[PBEsol+DMFT] rhombohedral AlCoMo3Nb3 (R3), neutral V_Co defect, 32-atom cell: largest lasting magnetic moment of any d shell in the paramagnetic regime = 0.509 μ_B, instantaneous d-shell moment (maximum over sites) = 1.781 μ_B
[DFT (PBEsol)] tetragonal GaTi3C(1 0 0) surface (P4/mbm), 5.8 Å film: surface energy γ = 2.50 J/m2
[HISS] tetragonal GaIn4As5(1 0 0) surface (I-4), 9.5 Å film (remark: doubtful: it includes the strain energy of another functional's geometry): surface energy γ = 0.97 J/m2
[DFT-LDA] cubic VCsF3 (Pm-3m), neutral Vac_Cs defect, 40-atom cell (remark: doubtful): M_tot per cell = 0.000 μ_B, maximum site-projected spin moment = 2.589 μ_B
[ωB97X] monoclinic Cr3KS5 (C2/m) (remark: not the ground state): computed widest band gap in the vicinity of the Fermi level = 6.406 eV, computed HOMO-LUMO gap = 6.406 eV, maximum site-projected spin moment = 3.011 μ_B
[vdW-DF3-opt2] NbW2Mo4 (I4mm): DOS within ~0.2 eV of EF = 0.440 states/eV per atom
[hybrid DFT (HSE06)] tetragonal Bi2AuY (P4/nmm) (remark: doubtful: it includes the strain energy of another functional's geometry): heat of formation = -0.60 eV per atom
[DFT (r2SCAN)] tetragonal Ni2PtRh (I-4m2): unit cell dimension a = 3.679 angstrom, lattice parameter c = 7.569 angstrom, theoretical density = 13.46 g/cm³, average nearest-neighbor distance = 2.602 angstrom, closest atom–atom distance = 2.602 angstrom
[DFT (PBEsol)] trigonal Al4PAsSb2(11-20) surface (P3m1), 4.1 Å film: EA = 3.82 eV
[r²SCAN+D3(BJ)+SOC] trigonal GaIn2NSb2(11-20) surface (P3m1), 6.2 Å film: EA = 4.46 eV
[DFT (r2SCAN)] tetragonal AuPd14Mn (P4/mmm), neutral Au_Pd defect (site 3 of 5), 32-atom cell: DOS within ~0.4 eV of EF = 1.151 states/eV per atom, spin polarization around the Fermi energy = -20.96 %, M_tot per cell = 16.76 μ_B, maximum site-projected spin moment = 4.321 μ_B
[r²SCAN+rVV10] monoclinic MnCa2SbO6 (P2_1/m) (remark: not the ground state): maximum site-projected spin moment = 3.473 μ_B